Computed values

Formula, System, Functional, Remark, Initial-state ΔBE(In 1s) vs. the In mean in the defect-free film [eV], Initial-state indium 1s core-electron binding energy minus that of the same atom without the defect [eV]
amorphous oxide of In and Ga in the atomic ratio 1:1, "In atom (bonded to 5 O; 3.39 Å from the defect) at an O vacancy holding one H (charge +1; as H on metal; the missing O was bonded to 2 In and 2 Ga; nearest metals Ga at 1.6 Å, In at 2.2 Å, In at 2.3 Å, Ga at 2.6 Å and Ga at 3.6 Å)", r²SCAN, "not checked against measurements; a learned potential made the glass; without the cell's charged background, about 0.2 eV higher per unit of positive charge; with the core hole its sign may differ", -0.33, 0.01
a-InGaZnO (In:Ga:Zn = 1:1:2), "In atom (bonded to 5 O and 1 H; to 5 O without the defect; 1.97 Å from the defect) at interstitial H (charge -1; as H on metal; nearest metals Zn at 1.7 Å, In at 2.0 Å, In at 2.8 Å, Zn at 3.1 Å and Ga at 3.4 Å)", r²SCAN, "not checked against measurements; a learned potential made the glass; usually not the lowest form at this charge; without the cell's charged background, about 0.2 eV higher per unit of positive charge; with the core hole its sign may differ", -0.30, -0.25